First-principles data

compound	symmetry	system	method	remark	result
reaction H₂O₂ + [SiH₂(BH₃)(SiH₂OH)]⁻ = H₂O + [SiH₂(BH₃)(OSiH₂OH)]⁻ (aqueous, as written)	-	1 M undissociated species in pure water, implicit solvent only	LC-ωPBE-D3(BJ)/SMD//B3LYP-D4	checked against only a few measurements	ΔrG(25 °C) -522.5 kJ mol⁻¹
F_O in amorphous In-Ga-Zn-O (In:Ga:Zn = 5:1:3)	-	mean over sites, EF = Ec, versus ½F₂ and ½O₂	HISS	a learned potential made the glass; not checked against measurements; some sites trap no further electrons	E^f (q = +1) -0.90 eV
gaseous WCl5(AsH3)	-	name: (arsine)pentachlorotungsten	ωB97M-V without VV10//ωB97X-D3(BJ)	-	electric dipole moment 4.64 D
gas-phase reaction Si(OiPr)4 → Si(OH)(OiPr)3 + propene	-	-	transition-state theory on ωB97M-V//PBE0-D3(BJ)	not checked against measurements	log10 of the high-pressure-limit unimolecular rate constant k∞ in s⁻¹ at 200 °C -13.4; log10 of the high-pressure-limit unimolecular rate constant k∞ in s⁻¹ at 300 °C -8.5; log10 of the high-pressure-limit unimolecular rate constant k∞ in s⁻¹ at 400 °C -5.1
hydroxylated m-HfO₂(-111) surface (OH coverage: 2.3 nm⁻² terminal, 2.3 nm⁻² bridging)	-	band of the torsion of OH bonded to Hf (mixed with the Hf-O stretch of OH bonded to Hf; one mode per cell) at the reacting site before the step O-H* + SiMe3Cl → O-SiMe3* + HCl, lateral cell size 1.3 nm²	r2SCAN+rVV10	-	portion of the band attributable to the stated motion 64 %
low-density amorphous InGaZnO₄ (5.24 g/cm³)	-	O atom (bonded to 1 Ga and 3 Zn; 3.61 Å from the defect) at interstitial H (charge -1; as H on metal; nearest metals Ga at 1.6 Å, Zn at 3.1 Å, Zn at 3.2 Å, Ga at 3.2 Å and Zn at 3.3 Å)	DFT-r2SCAN	such values missed their lab check; a learned potential made the glass; usually not the lowest form at this charge	C_Q(¹⁷O) 2.06 MHz; electric field gradient asymmetry parameter 0.74
nickel silicide (NiSi₂)	Fm-3m	freestanding 4.04 nm (111) film, 39 atomic planes, both surfaces ending in Si 0.78 Å above the adjacent Ni plane as cut, current in the [10-1] direction at 300 K, from atomic-sphere projections	DFT-r2SCAN	-	ballistic conductance projected onto layer 19 from the top (Si), normalised to the total 1.4 %; ballistic conductance projected onto layer 20 from the top (Ni), normalised to the total 5.0 %; ballistic conductance projected onto layer 21 from the top (Si), normalised to the total 1.4 %; ballistic conductance projected onto layer 22 from the top (Si), normalised to the total 1.4 %; ballistic conductance projected onto layer 23 from the top (Ni), normalised to the total 4.9 %; ballistic conductance projected onto layer 24 from the top (Si), normalised to the total 1.4 %
potassium–bromine neutral-atom pair in isolation	-	lowest electronic state found, relative to the separated-atom limit	scalar-relativistic ωB97M-V	not checked against measurements	two-body interaction energy at 0.5 Å separation 1248.0 eV; two-body interaction energy at 0.6 Å separation 704.7 eV; two-body interaction energy at 0.7 Å separation 437.1 eV; two-body interaction energy at 0.8 Å separation 286.7 eV; two-body interaction energy at 0.9 Å separation 192.1 eV; two-body interaction energy at 1 Å separation 129.1 eV
GaAl7N8	Cm	interstitial Ni, an ordered alloy	DFT-r2SCAN	a lower state may be missing	local magnetic moment on the Ni atom in charge state +1, within its PAW sphere 0.77 μ_B; local magnetic moment on the Ni atom in charge state -1, within its PAW sphere 0.00 μ_B
amorphous ternary oxide containing indium and gallium in a mole ratio of 1 to 1	-	O atom (neighbours Ga at 1.84 Å (which has 4 O), In at 2.08 Å (6 O), In at 2.10 Å (5 O); 2.47 Å from the defect) at an O vacancy (charge 0; the missing O was bonded to 3 In and 1 Ga; nearest metals Ga at 1.7 Å, In at 2.0 Å, In at 2.5 Å, In at 2.7 Å and In at 3.2 Å)	r2SCAN with half a core hole	such values missed their lab check; a learned potential made the glass; it may ionize in a larger cell	O K-edge NEXAFS onset shift referenced to the same atom without the defect -0.44 eV; O K-edge XANES centroid shift (same atom, with defect minus without) -0.27 eV
HCO adspecies on the Si termination of tetragonal MoSi₂(112)	-	-	r2SCAN+rVV10//rev-vdW-DF2	the same calculation in rev-vdW-DF2 missed its lab check	energy of formation from CH₄(g), H₂O(g) and H₂(g) 1.44 eV
gas-phase reaction Ta(OtBu)5 + NH3 → Ta(NH2)(OtBu)4 + tBuOH	-	-	PBE0-D3(BJ)	-	size of the imaginary frequency along the reaction coordinate at the transition state 622 cm⁻¹; length of the N-H bond being cleaved at the first-order saddle point 1.412 Å; length of the Ta-O bond being cleaved at the first-order saddle point 2.244 Å; RTS(O-H) for bond formation 1.116 Å; RTS(Ta-N) for bond formation 2.191 Å
amorphous In-Ga oxide (In:Ga = 1:2)	-	O atom (bonded to 2 In and 1 Ga; 3.67 Å from the defect) at interstitial H (charge -1; as a hydroxyl; nearest metals Ga at 2.4 Å, In at 2.5 Å, In at 2.8 Å, Ga at 2.9 Å and Ga at 3.0 Å)	DFT-r2SCAN	not checked against measurements; a learned potential made the glass; it may ionize in a larger cell; metals trap two of the electrons, and in HSE06 such forms are almost never as stable as charge +1; without the cell's charged background, about 0.2 eV higher per unit of positive charge; with the core hole its sign may differ	initial-state contribution to the O 1s binding energy shift from the average over O atoms in the defect-free film -0.70 eV; ΔEB(O 1s, initial state) with respect to the same site in the defect-free cell -0.20 eV
fluorinated silica glass (SiOF) at 7 at.% F (simulated as Si₃₆F₈O₆₈)	-	reaction Si-O + H2 → Si-H + H-O of one molecule with one Si-O bond, site selected as typical, Si–O distance 1.62 Å, first shell of 4 O for the attacked Si and 2 Si for the leaving O, Si–O–Si = 142°	r2SCAN+rVV10	the glass is a bond-switching model	ΔE_ZPE (free gas + empty glass → pre-reactive complex) 0.02 eV; ZPE of the transition state minus that of the free gas and the empty glass 0.13 eV; ΔZPE of reaction (vs. free molecule + bare glass) 0.24 eV
dissociative ionization of gas-phase CBr₂I by electron impact to give CBr₂⁺ + I + 2e⁻	-	-	CCSD(T)//ωB97X-D3(BJ)	not checked against measurements	0 K thermochemical limit for the reaction 10.48 eV
gaseous Bi(SH)3	-	name: tris(sulfanyl)bismuth	binary-encounter-Bethe (BEB) theory on Hartree-Fock orbitals with an ωB97M-V threshold	not checked against measurements	electron-impact TICS at 10 eV 0.194 Å²; electron-impact TICS at 12 eV 1.45 Å²; electron-impact TICS at 15 eV 4.18 Å²; electron-impact TICS at 20 eV 8.41 Å²; electron-impact TICS at 30 eV 13.3 Å²; electron-impact TICS at 50 eV 16.4 Å²